A 2D sheet of trigonal vanadium(IV) sulfide (P-3m1, No. 164) (number of layers: 2) was studied in PBE+D3(BJ), where its cleavage energy equals 0.65 J/m2.
tetragonal Cu3Pd2 (P4/mmm, No. 123) was studied in PBE (remark: doubtful), where its density of states within about 0.4 eV of the Fermi level equals 0.450 states/eV per atom.
Within PET-OMat-S (machine-learned potential), the (001) surface of VO2 (Pnma) (8.4 Å film) is found to have a surface energy of 0.81 J/m2.
The (11-20) surface plane of CuPt-ordered In2PAs (R3m, No. 160) (8.5-Å-thick slab) was studied in PBE+D3, where its ionization energy equals 5.04 eV.
Within PBEsol, a neutral Ag-site vacancy in cubic AuAgTi6 (Fm-3m, No. 225) (supercell of 32 atoms) is found to have a density of states within about 0.4 eV of the Fermi level of 1.658 states/eV per atom.
Within LDA, the (010) surface of K2Au2GeSe4 (Fddd) (10.5 Å film) is found to have an electron affinity of 3.87 eV.
rhombohedral MnVO3 (R32, No. 155) was studied in PBEsol, where its volume equals 10.0 Å³/atom.
Within MACE-MPA-0+D3(BJ) (machine-learned potential), BaSnHfZrO6 (Fmm2) is found to have a volume of 14.8 Å³/atom.
Within PET-OMat-S+D3(BJ) (machine-learned potential), monoclinic Bi4Se5Te (C2/m, No. 12) is found to have a volume of 29.3 Å³/atom.
orthorhombic tantalum(V) oxide (Pmmn, No. 59) was studied in PBE (remark: doubtful: it includes the strain energy of another functional's geometry), where its energy of formation equals -2.94 eV/atom. In the lab, Ta2O5 (phase not stated) shows a formation enthalpy of -2040 kJ/mol, or -3.02 eV/atom (298 K).
A 2D sheet of Zr2Hf2S4Te3Se was studied in HSEsol (remark: doubtful: the k-points may have missed a band edge, or a crossing of bands), where its calculated band gap equals 0.22 eV.
Within PBE, the (010) surface plane of orthorhombic RuTiO4 (Cmmm, No. 65) (10.0-Å-thick slab) is found to have a mean distance to the nearest neighbour of 1.924 Å, a distance between the film's outermost nuclei of 9.212 Å and a shortest distance between two atoms of 1.824 Å.
Within PET-OMat-S (machine-learned potential), the (010) surface of TaNbN2 (Imm2) (5.7 Å film) is found to have a surface energy of 2.92 J/m2.
Within HSE06, the (010) surface plane of monoclinic InAl5As6 (Cm, No. 8) (6.1-Å-thick slab) is found to have a calculated smallest direct gap of 0.992 eV.
A neutral Ni antisite on the Al site in rhombohedral nickel monoaluminide (R-3m, No. 166) (supercell of 32 atoms) was studied in PBE, where its density of states within about 0.4 eV of the Fermi level equals 0.571 states/eV per atom.
The (110) surface of BSb (F-43m) (3.7 Å film) was studied in PBEsol, where its electron affinity equals 4.18 eV.
Within PBEsol, triclinic Sn4Se5S3 (P1, No. 1) is found to have a hole mass (harmonic mean over directions) of 0.419 m_e and an energy of mixing from SnS2 and SnSe2 in the I-42d structure of 2.170 meV/atom.
Within LDA, hexagonal PbTaS2 (P-6m2, No. 187) is found to have a volume of 20.9 Å³/atom.
A neutral S-site vacancy (next to 2 Sn and 1 Zr) in a sheet of Sn2ZrS6 (supercell of 27 atoms) was studied in PBE0@PBE (remark: doubtful), where its electron affinity equals 4.66 eV.
A sheet of VSn2PtS8 (P2) (1 layer) was studied in PBE+D3(BJ) (remark: doubtful: the cell's symmetry or starting geometry may have kept it from a lower structure), where its work function equals 5.99 eV.
A neutral Li antisite on the Fe site in tetragonal FeLiP (P4/nmm, No. 129) (supercell of 24 atoms) was studied in PBE (remark: doubtful: the average over energy may be far from the value at the Fermi level itself, and can even change the other way), where its density of states within about 0.4 eV of the Fermi level equals 0.467 states/eV per atom.
tetragonal Mn2NdSi2 (I4/mmm, No. 139) was studied in PBEsol, where its lattice constant a equals 3.873 Å, its lattice constant c equals 10.45 Å, its density equals 6.572 g/cm³, its mean distance to the nearest neighbour equals 2.481 Å and its shortest distance between two atoms equals 2.345 Å. In experiments on it, a = 4.015, c = 10.542 Å (ThCr2Si2 type, powder, X-ray diffraction).
A neutral Pt-site vacancy in fluorite-type platinum dialuminide (Fm-3m, No. 225) (in the aluminum-rich limit, using a cell of 48 atoms) was studied in rev-vdW-DF2 (remark: doubtful: it includes the strain energy of another functional's geometry), where its defect formation energy equals 0.71 eV.
Within PBEsol, a neutral Si-site vacancy (site 2 of 2) in orthorhombic GeSi3O8 (Cmmm, No. 65) (supercell of 24 atoms) (remark: doubtful: the moment doesn't fit the electron count, so bands are partly filled on this k-mesh) is found to have a net spin moment of the cell of 3.069 μB and a largest spin moment on one atom of 0.476 μB.
A substitutional B impurity at the C site (site 1 of 3) in monoclinic W3Nb3C5 (Cm, No. 8) (6.67% B-doped) was studied in r2SCAN, where its density of states within about 0.4 eV of the Fermi level equals 0.393 states/eV per atom.
orthorhombic BST 50/50 (Amm2, No. 38) was studied in rev-vdW-DF2 (remark: doubtful: it includes the strain energy of another functional's geometry), where its energy of formation equals -3.36 eV/atom.
The (110) surface of RuRhAl2 (P4/mmm) (4.2 Å film) was studied in r2SCAN, where its surface energy equals 2.48 J/m2.
The (010) surface plane of monoclinic Ti6CN5 (C2/m, No. 12) (13.6-Å-thick slab) was studied in PBE, where its mean distance to the nearest neighbour equals 2.070 Å, its distance between the film's outermost nuclei equals 11.97 Å and its shortest distance between two atoms equals 1.991 Å.
A substitutional Si impurity at the Sb site in trigonal Ge2InSbSe5 (P3m1, No. 156) (substitution level 1/4) was studied in LDA (remark: doubtful: it includes the strain energy of another functional's geometry), where its substitution energy equals 0.02 eV.
A neutral Ag vacancy (site 2 of 2) in Ag3Cu3Sn2 (Pmm2) (under -0.75% of biaxial strain in the (100) plane (on the ordered crystal's own axes), 32-atom cell, from the pure elements) was studied in PBE (remark: doubtful: it includes the strain energy of another functional's geometry), where its defect formation energy equals -0.49 eV.
BaSrZrGeO6 (F-43m) was studied in r2SCAN, where its calculated widest gap near the Fermi level equals 4.695 eV and its calculated gap between filled and empty levels equals 4.695 eV.
SnGe3 (Fmm2) was studied in PBEsol, where its energy of formation equals 0.12 eV/atom.